HSE06 gives a Hf atom (bonded to 5 O at 1.96 to 2.25 Å; 2.1 Å from the defect's centre; 0.8 Å into the amorphous SiO2 from the SiO2/Hf0.5Zr0.5O2 interface nearest the channel's lower face) at an O vacancy (charge +1; spin moment 1 μB; 0.1 Å into the amorphous SiO2 from the SiO2/Hf0.5Zr0.5O2 interface nearest the channel's lower face) in a stack of (001) silicon with Hf0.5Zr0.5O2 over an interlayer of SiO2 (remark: one small model of the interface) a ground-state Hf partial charge from intrinsic atomic orbitals of 1.41 e.
HSE06 on HSE06+D3(BJ) geometries gives a Hf atom (bonded to 7 O at 1.78 to 2.57 Å; 1.8 Å from the defect's centre; 2.4 Å into the amorphous HfO2 from the interface) at an O dangling bond (backed by one Hf) (charge -1; 1.0 Å into the amorphous HfO2 from the interface) in a stack of non-crystalline HfO2 on top of a single WSe2 monolayer (remark: one small model of the interface) a ground-state Hf partial charge from intrinsic atomic orbitals of 1.44 e.